monoclinic ZrO2 (P21/c), N on O's site next to Y on Zr's site, charge +1, spin 1/2, on the O site with 3 Zr at a mean 2.09 Å, about C1 symmetry, nucleus: Zr with 7 O at 2.04 to 2.30 Å, 3.14 Å from the atom with the most spin
functional: HSE06
quadrupole interaction constant eQV_zz/h for zirconium-91: -36.2 MHz
nuclear quadrupole coupling asymmetry η: 0.70
spin density integrated over the atom's Voronoi cell: 0.011 electrons
integrated s spin density inside the atomic PAW sphere: 0.003 electrons
spin-up minus spin-down p occupation in the atom's PAW sphere: 0.001 electrons
integrated d spin density inside the atomic PAW sphere: 0.006 electrons

SiCl2SiCl3 adsorbed on Si-terminated Mo5Si3(110)
functional: RPBE//rev-vdW-DF2
remark: the same calculation in rev-vdW-DF2 missed its lab check
formation energy E_f with respect to gaseous HCl, SiH₄ and H₂: -3.31 eV

β-N₄Si₃, Mg(Si)-Si(N) complex, on N bonded to 3 Si at 1.74 Å on average, magnetization 1 μB per cell at charge +2 and 0 μB per cell at charge +1, not the lowest-energy form at charge +1
functional: DD-r2SCAN
remark: it has rearranged away from the named sites
charge-state transition level (2+/+) referenced to the VBM: 3.82 eV
charge-state transition level (2+/+) under the CBM: 3.13 eV

α-quartz SiO2 (P3221), Al on Si's site next to S on O's site, charge 0, spin 1/2, about C1 symmetry, nucleus: Al with 3 O at 1.69 to 1.71 Å and 1 S at 2.33 Å, part of the defect, 2.33 Å from the atom with the most spin
functional: DD-PBE0 on HSE06 geometries
remark: the isotropic part lacks core polarization
isotropic hyperfine parameter a for ²⁷Al: -13.6 MHz
²⁷Al dipolar hyperfine coupling b (A∥ = a_iso + 2b): -0.15 MHz

CO on the Al/Rh-terminated (110) surface of RhAl at an initial Al(CH₃) coverage of 4.0 nm⁻², 1.01 nm² surface supercell
functional: optB88-vdW//rev-vdW-DF2
remark: the same calculation in rev-vdW-DF2 missed its lab check on clean surfaces
Ead (negative = bound): -1.81 eV
change in adsorbate binding energy from the clean surface (positive = weakened, negative = strengthened): 0.01 eV

ordered Hf₀.₅Zr₀.₅O₂ (Pc, No. 7), Ga(Hf)-V(O) complex, polar orthorhombic phase, Hf and Zr in alternate (001) planes, charge +2, spin 1/2, on the O site with 2 Hf and 1 Zr at a mean 2.11 Å, about C1 symmetry, nucleus: O with 2 Hf at 2.01 to 2.21 Å and 1 Zr at 2.15 Å, 2.7 Å from the atom with the most spin
functional: PBEsol on HSE06 geometries
isotropic ¹⁷O hyperfine constant A_iso: -4.26 MHz
anisotropic part b of the ¹⁷O hyperfine interaction (A∥ = a_iso + 2b): -11.4 MHz
¹⁷O quadrupolar coupling constant CQ: 1.47 MHz
spin density integrated over the atom's Voronoi cell: 0.071 electrons

the reaction MoO2Br2* → MoO2Br* + Br* on Mo(321) precovered with 12.6 NH per nm², 1.11 nm² cell
functional: harmonic transition-state theory on r2SCAN+rVV10//rev-vdW-DF2
remark: the same calculation in rev-vdW-DF2 missed its lab check on clean surfaces' barriers; it may split as it lands; a ligand has nearly left the adsorbed molecule; may be too fast, as any rise to the separated fragments isn't counted
200 °C forward rate constant, log10(k/s⁻¹): 10.5
300 °C forward rate constant, log10(k/s⁻¹): 10.9
400 °C forward rate constant, log10(k/s⁻¹): 11.1

amorphous In-Ga-Zn-O (In:Ga:Zn = 5:1:6), Zn atom (bonded to 4 O; 2.89 Å from the defect) at an O vacancy with one H 2.5 Å away (charge -1; as H on metal; the missing O was bonded to 3 In; the metals nearest to the vacant site are In at 1.9 Å, In at 2.2 Å, In at 2.4 Å, In at 2.5 Å and Ga at 3.6 Å)
functional: r²SCAN
remark: such values missed their lab check; a learned potential made the glass; it may ionize in a larger cell; metals trap two of the electrons, and in HSE06 such forms are almost never as stable as charge +1; includes a lasting rearrangement of the glass
⁶⁷Zn quadrupolar coupling constant C_Q: -10.3 MHz
asymmetry parameter of the nuclear quadrupole interaction: 0.28